Li2UO3 (C2/m)
functional: PBEsol+U+SOC
largest spin moment on one atom: 1.632 μB
largest orbital moment on one atom, in size: 2.689 μB

orthorhombic RuF2I2 (Cmmm, No. 65)
functional: rVV10
remark: doubtful: the result may have an error that comes from the set-up or the analysis
largest spin moment on one atom: 0.973 μB

chromium(III) oxide (Immm), spiral magnetic structure, 120° turn angle
functional: PBEsol+U
largest spin moment on one atom: 2.445 μB
energy relative to the parallel start: -12.36 meV per Cr atom
experimental value: Cr2O3 (R-3c): ordered moment 2.76 μB (for Cr, extrapolated to 0 K)

Hf<sub>3</sub>VS<sub>7</sub>Se (P3m1)
functional: rVV10
largest spin moment on one atom: 1.120 μB

RuCa<sub>4</sub>O<sub>6</sub> (R-3c), ε = -2.4% along [0001], all other strain components zero
functional: r²SCAN
largest spin moment on one atom: 1.480 μB
energy relative to the unstrained cell: 7.082 meV/atom
uniaxial stress, positive in tension: -7.237 GPa

CrSI (Pmmn)
functional: LDA (VWN)+U
largest spin moment on one atom: 2.962 μB

V<sub>2</sub>ErRb<sub>3</sub>O<sub>8</sub> (P-3m1), +2.4% equibiaxial strain in (11-20)
functional: r²SCAN
remark: not the ground state
largest spin moment on one atom: 2.927 μB

BaRhSbO6 (P-31c), on the lattice of BaRhBiO6
functional: MS0
largest spin moment on one atom: 1.058 μB

C4H12Br4CuN2 (C2/c), at 6 GPa
functional: r2SCAN+D4
largest spin moment on one atom: 0.480 μB

Co<sub>2</sub>Ag<sub>5</sub>S<sub>4</sub>Br (Imm2)
functional: HSE
largest spin moment on one atom: 2.303 μB

FeScBa<sub>2</sub>O<sub>6</sub> (P4/mmm), magnetic ordering: UUD
functional: GGA-PBEsol
largest spin moment on one atom: 2.447 μB
density of states within about 0.4 eV of the Fermi level: 0.428 states/eV per atom
spin polarisation near the Fermi level: -2.50 %

Pt<sub>2</sub>MoSe<sub>6</sub> (C2/m)
functional: HSE
largest spin moment on one atom: 1.920 μB